{"compound": "HfO2:Be (Pca2₁, 3.12% cation-site substitution, 1.56% of O sites vacant for charge balance)", "system": "clamped to the polar phase's (111) plane at +2% biaxial strain, in its own lowest orientation, one quasi-random Hf31BeO63 cell", "method": "LDA", "remark": "not checked against measurements", "energy relative to the polar orthorhombic Pca2_1 film [meV per formula unit]": -0.2}
{"compound": "antipolar orthorhombic (Pbca) HfO2 doped with 12.5 cat.% Sc, charge-compensated by oxygen vacancies on 3.12% of the O sites", "system": "clamped to the polar phase's (001) plane at -2% biaxial strain, in its own lowest orientation, one quasi-random Hf28Sc4O62 cell", "method": "r2SCAN+rVV10", "remark": "not checked against measurements", "energy relative to the polar orthorhombic Pca2_1 film [meV per formula unit]": -44.1}
{"compound": "monoclinic P21/c ZrO2 co-doped with La (6.25%) and Ta (6.25%) on the cation sublattice", "system": "clamped to the polar phase's (001) plane at 0% biaxial strain, in its own lowest orientation, one quasi-random Zr28La2Ta2O64 cell", "method": "r²SCAN", "remark": "not checked against measurements", "energy relative to the polar orthorhombic Pca2_1 film [meV per formula unit]": -25.3}
{"compound": "antipolar orthorhombic (Pbca) ZrO2 doped with 12.5 cat.% Ga, charge-compensated by oxygen vacancies on 3.12% of the O sites", "system": "clamped to the polar phase's (111) plane at 0% biaxial strain, in its own lowest orientation, one quasi-random Zr28Ga4O62 cell", "method": "LDA", "remark": "not checked against measurements; the polar phase is strongly distorted", "energy relative to the polar orthorhombic Pca2_1 film [meV per formula unit]": 25.8}
{"compound": "polar orthorhombic (Pca21) ZrO2 with Sn on 6.25% of the cation sites", "system": "clamped to the polar phase's (111) plane at 0% biaxial strain, in its own lowest orientation, one quasi-random Zr30Sn2O64 cell", "method": "HSE06 on r2SCAN+rVV10 geometries", "remark": "not checked against measurements", "energy relative to the polar orthorhombic Pca2_1 film [meV per formula unit]": 0.0}
{"compound": "Pca2₁ HfO2 with Y on 6.25% and Nb on 6.25% of the cation sites", "system": "clamped to the polar phase's (001) plane at 0% biaxial strain, in its own lowest orientation, one quasi-random Hf28Y2Nb2O64 cell", "method": "LDA", "remark": "not checked against measurements", "energy relative to the polar orthorhombic Pca2_1 film [meV per formula unit]": 0.0}
{"compound": "HfO2:In (Pca2₁, 6.25% cation-site substitution, 1.56% of O sites vacant for charge balance)", "system": "clamped to the polar phase's (001) plane at -2% biaxial strain, in its own lowest orientation, one quasi-random Hf30In2O63 cell", "method": "r2SCAN+rVV10", "remark": "not checked against measurements", "energy relative to the polar orthorhombic Pca2_1 film [meV per formula unit]": -25.6}
{"compound": "La-doped, O-deficient tetragonal ZrO2 (P42/nmc) with La on 6.25% of cation sites and compensating vacancies on 1.56% of O sites", "system": "clamped to the polar phase's (001) plane at -1% biaxial strain, in its own lowest orientation, one quasi-random Zr30La2O63 cell", "method": "r²SCAN", "remark": "the same calculation in r2SCAN+rVV10 missed its lab check", "energy relative to the polar orthorhombic Pca2_1 film [meV per formula unit]": 5.4}